{"formula": "CaB2C6", "sg": "Fmm2", "xc": "r2SCAN meta-GGA", "magnetic moment per atom [μB/atom]": 0.0}
{"formula": "Eu-Pd-Au-Ga compound Eu2Pd3AuGa4", "sg": "P-4m2", "xc": "r2SCAN meta-GGA", "remark": "the magnetic order is undecided", "magnetic moment per atom [μB/atom]": 0.0}
{"formula": "Co-Ru compound Co3Ru", "sg": "P-6m2", "xc": "r2SCAN meta-GGA", "magnetic moment per atom [μB/atom]": 0.0}
{"formula": "CdI2-type ZrTe2", "xc": "r²SCAN+rVV10", "magnetic moment per atom [μB/atom]": 0.0}
{"formula": "Na2Mn2S3", "sg": "C2/c", "xc": "r2SCAN meta-GGA", "magnetic moment per atom [μB/atom]": 0.0}
{"formula": "Sc-Ir-In compound Sc3Ir2In3", "sg": "P-62m", "xc": "r2SCAN meta-GGA", "magnetic moment per atom [μB/atom]": 0.0}
{"formula": "KMgP (potassium magnesium phosphide)", "sg": "P4/nmm", "xc": "r2SCAN meta-GGA", "magnetic moment per atom [μB/atom]": 0.0}
{"formula": "SrY2F8 (strontium yttrium fluoride)", "sg": "C2/m", "xc": "r2SCAN meta-GGA", "magnetic moment per atom [μB/atom]": 0.0}
{"formula": "ScSb3Te6", "sg": "P2_1/m", "xc": "r²SCAN+rVV10", "magnetic moment per atom [μB/atom]": 0.0}
{"formula": "Ti-Ta-W compound Ti2Ta3W", "sg": "P-1", "xc": "r2SCAN meta-GGA", "magnetic moment per atom [μB/atom]": 0.0}
{"formula": "MgCoGa2", "sg": "P21/c", "xc": "GGA-PBEsol", "magnetic moment per atom [μB/atom]": 0.0}
{"formula": "HgBeSe2 (mercury beryllium selenide)", "sg": "I-42d", "xc": "r2SCAN meta-GGA", "magnetic moment per atom [μB/atom]": 0.0}
{"formula": "ZrSi2O6", "sg": "C2/c", "xc": "r2SCAN meta-GGA", "magnetic moment per atom [μB/atom]": 0.0}
{"formula": "YCuPb", "sg": "P63mc", "xc": "r2SCAN meta-GGA", "magnetic moment per atom [μB/atom]": 0.0}
{"formula": "Mn-Fe compound MnFe3", "sg": "P4/mmm", "xc": "r2SCAN meta-GGA", "magnetic moment per atom [μB/atom]": 0.0}
{"formula": "chalcopyrite TlCuSe2", "xc": "GGA-PBEsol", "magnetic moment per atom [μB/atom]": 0.0}